DFT results

[r2SCAN+D3(BJ)] perovskite YTiO3 (space group Pnma), Si(O) defect (4-fold site), 1 out of 24: M_tot per cell = 6 μB, maximum atom-resolved spin moment = 0.631 μB
[r²SCAN] Pt3BSi8P6 (space group P1), far pair: pair association energy (negative favors association) = 0.689 eV
[r²SCAN] Hg2Tl4TeO (space group P2/m) (remark: doubtful: it relaxed to a cell whose proportions differ from the given one's by over 8%): average volume per atom = 31.3 Å^3/atom
[HSE06] MgTe (space group P42/mnm): lattice parameter a = 7.806 Å, c = 4.629 Å, ρ_calc = 3.577 g/cm³, mean NN distance = 2.782 Å, shortest nearest-neighbor distance = 2.782 Å [experiment: MgTe (wurtzite, P63mc): density 3.86 g/cm³ (calculated (X-ray) density)]
[r2SCAN+rVV10] LaMnF5 (space group C2/c) (remark: not the ground state): maximum atom-resolved spin moment = 4.372 μB
[PET-OMat-S (machine-learned potential)] Ta7Cr (space group R-3m), B(i)⁰ defect, 32-atom simulation cell, Cr-rich chemical potentials: energy of formation = -0.40 eV
[r2SCAN+D3(BJ)] La3ZnN (space group R-3c) (remark: doubtful: it includes the strain energy of another functional's geometry): formation energy from the elements = -0.81 eV atom⁻¹
[GGA-PBEsol] InMnVF6 (space group P312), v(F)⁰ defect, 27 atoms/cell: M_tot per cell = 22 μB, maximum atom-resolved spin moment = 4.316 μB
[GGA-PBEsol] TiMnCoGe (space group F-43m), neutral Co-on-Ge antisite, 32-atom cell, from the pure elements (remark: doubtful): energy of formation = 1.80 eV
[HSEsol] TiMo3 (0 1 0) (space group Cmmm), 9.0 Å slab (remark: doubtful: it includes the strain energy of another functional's geometry): surface energy = 3.08 J m⁻²
[r²SCAN] Mg2GeSiO6 (space group Cc): directional harmonic mean hole mass ⟨1/m_h*⟩⁻¹ = 2.362 m₀
[HSE06] HfNb2V3N6 (space group P3m1), Sb(Nb) defect (site 2 of 2), 1 out of 8: average DOS within approximately ±0.4 eV of the Fermi level = 0.232 states/eV per atom